{"formula": "PtGe", "sg": "P63/mmc", "xc": "DFT-r2SCAN", "ρλ product along the least favorable axis [×10⁻¹⁶ Ω m²]": 11.6}
{"formula": "Cu1 La1 P2", "sg": "P4/nmm", "xc": "DFT-r2SCAN", "ρλ product along the least favorable axis [×10⁻¹⁶ Ω m²]": 486}
{"formula": "Au1 Hf4 Ni1 P2", "sg": "Pm", "xc": "DFT-r2SCAN", "ρλ product along the least favorable axis [×10⁻¹⁶ Ω m²]": 56.0}
{"formula": "Al1 Mg1 Zn3", "sg": "P21/m", "xc": "DFT-r2SCAN", "ρλ product along the least favorable axis [×10⁻¹⁶ Ω m²]": 14.1}
{"formula": "Al1 O1 Sc3", "sg": "P63/mmc", "xc": "DFT-r2SCAN", "ρλ product along the least favorable axis [×10⁻¹⁶ Ω m²]": 24.4, "transport spin polarization P_t [%]": 4}
{"formula": "Ti5CrGa2", "sg": "P-4m2", "xc": "DFT-r2SCAN", "ρλ product along the least favorable axis [×10⁻¹⁶ Ω m²]": 27.5}
{"formula": "Mo3 Nb4 Ti4", "sg": "C2/m", "xc": "DFT-r2SCAN", "ρλ product along the least favorable axis [×10⁻¹⁶ Ω m²]": 16.4}
{"formula": "Ag1 Au4 Ca2 Zn3", "sg": "P-4m2", "xc": "DFT-r2SCAN", "ρλ product along the least favorable axis [×10⁻¹⁶ Ω m²]": 18.9}
{"formula": "Au3 Ca3 In1", "sg": "C2/m", "xc": "DFT-r2SCAN", "ρλ product along the least favorable axis [×10⁻¹⁶ Ω m²]": 34.6}
{"formula": "Ag1 In3 Sr1", "sg": "I4mm", "xc": "DFT-r2SCAN", "ρλ product along the least favorable axis [×10⁻¹⁶ Ω m²]": 17.0}
{"formula": "Mg2 Pd1 Sn1", "sg": "P4/mmm", "xc": "DFT-r2SCAN", "ρλ product along the least favorable axis [×10⁻¹⁶ Ω m²]": 13.4}
{"formula": "T2-V5SiB2", "xc": "DFT-r2SCAN", "ρλ product along the least favorable axis [×10⁻¹⁶ Ω m²]": 17.8}